NaLiTa2O6 (sodium lithium tantalum oxide) in R3, R3 order with 100% unlike pairs / HSE06 / lattice parameter along the a axis 5.342 Å / length of lattice vector c 13.76 Å / volumetric mass density 7.149 g cm⁻³ / average nearest-neighbor distance 1.978 Å
C10F4N4S4 in P2_1/c / HSE03 (remark: doubtful) / mh* (harmonic average over directions) 1.798 m₀